Calculated properties

formula, symmetry, case, functional, remark, isotropic ⁶⁹Ga hyperfine coupling a [MHz], axial ⁶⁹Ga hyperfine coupling b (A∥ = a + 2b) [MHz]
GaN, -, "Ca(Ga)–Li(Ga), charge -2, spin 1/2, about Cs symmetry, nucleus: Ga with 4 N at 1.94 to 1.96 Å, 3.35 Å from the atom with the most spin", r2SCAN on HSE06 geometries, the isotropic part lacks core polarization; in a test radical the isotropic part was over 25% off the all-electron value, -7.43, 0.51
monoclinic Ga₂O₃, -, "Mg(Ga)–Zn(Ga), charge 0, spin 1, on the Ga site with 4 O at a mean 1.84 Å and the Ga site with 6 O at a mean 2.00 Å, about C1 symmetry, nucleus: Ga with 4 O at 1.81 to 1.89 Å, 1.89 Å from the atom with the most spin", DD-PBE0 on HSE06 geometries, the ground state is unsure; the isotropic part lacks core polarization, -37.5, -0.58
zinc-blende GaAs, F-43m, "S on As's site next to interstitial H, charge +1, spin 1/2, about C3v symmetry, nucleus: Ga with 4 As at 2.44 to 2.45 Å, 5.86 Å from the atom with the most spin, mean of 3 alike", DD-PBE0 on HSE06 geometries, this charge is never the stable one; the isotropic part lacks core polarization, 22.1, 1.35
zinc-blende GaP, F-43m, "Mg on Ga's site next to a vacancy of P, charge -1, spin 1/2, about Cs symmetry, nucleus: Ga with 4 P at 2.36 to 2.37 Å, 3.98 Å from the atom with the most spin", PBEsol on HSE06 geometries, the isotropic part lacks core polarization, 92.1, 3.58